DFT results

crystal & system & functional & remark & result \\
\hline
Ga₂O₃ in the amorphous phase & Ga atom (bonded to 4 O; 3.28 Å from the defect) at an O vacancy holding one H (charge -1; as H on metal; the missing O was bonded to 3 Ga; nearest metals Ga at 1.5 Å, Ga at 1.8 Å, Ga at 2.2 Å, Ga at 3.3 Å and Ga at 3.4 Å) & HSE06 on r2SCAN geometries & such values missed their lab check; a learned potential made the glass; metals trap two of the electrons & ⁷¹Ga C_Q -26.0 MHz \\
Al(N(CH₃)₂)2 + RuCl₄ → Al(N(CH₃)₂)2Cl + RuCl₃ (all species adsorbed, RuAl(110), Al/Ru termination) & - & optB88-vdW//rev-vdW-DF2 & this method puts whole depositions too far uphill & energy change of the surface reaction, each species adsorbed on its own -0.13 eV \\